DFT results

At the r2SCAN+U level, Cr1 O6 Sn1 Y1 in Cc shows a ⟨μ_spin(Cr)⟩ including induced moments of 1 Bohr magnetons. According to r2SCAN+U, Eu1 O8 Tc2 in P3̄m1 has a ⟨μ_spin(Eu)⟩ including induced moments of 6.99 Bohr magnetons. At the r²SCAN level, Ga1 La1 Y1 in Pnma shows a ⟨μ_spin(La)⟩ including induced moments of 0.65 Bohr magnetons and a ⟨μ_spin(Y)⟩ including induced moments of 0.33 Bohr magnetons. According to r²SCAN, F6 Pd1 Ti1 in R3̄ has a ⟨μ_spin(Pd)⟩ including induced moments of 2 Bohr magnetons. According to r2SCAN+U, La1 O8 P2 V1 in C2/m has a ⟨μ_spin(V)⟩ including induced moments of 2 Bohr magnetons. At the r2SCAN+U level, YMoO4 in C2/c shows a ⟨μ_spin(Mo)⟩ including induced moments of 1 Bohr magnetons. According to r2SCAN+U+rVV10, Rb2MoI2Cl4 in I4/mmm has a ⟨μ_spin(Mo)⟩ including induced moments of 2 Bohr magnetons. At the r2SCAN+U level, Ba3MgMo2O9 in C2 (remark: Some of its fitted couplings may be false, so none of these values can be relied on) shows a ⟨μ_spin(Mo)⟩ including induced moments of 1 Bohr magnetons. At the r2SCAN+U level, CaAgFeF6 in P42nm shows a ⟨μ_spin(Fe)⟩ including induced moments of 5 Bohr magnetons. At the r2SCAN+U level, Bi2 Fe1 O6 Ti1 in P1 shows a ⟨μ_spin(Fe)⟩ including induced moments of 4 Bohr magnetons. According to r2SCAN+rVV10, FeC₄PH₁₂Br₄ in F4̄3m has a ⟨μ_spin(Fe)⟩ including induced moments of 5 Bohr magnetons. According to r²SCAN, Cl6 Cr1 Tl2 in Fm3̄m has a ⟨μ_spin(Cr)⟩ including induced moments of 2 Bohr magnetons.